MgTiO3, (0001)-oriented slab, about 9 Å thick, with strontium in place of the outermost magnesium | DFT-PBE | ionization energy: 2.82 eV
ordered W0.5Mo0.5Te2 (C2/m), 2D slab, 2 layers thick | rev-vdW-DF2 | ionization energy: 4.97 eV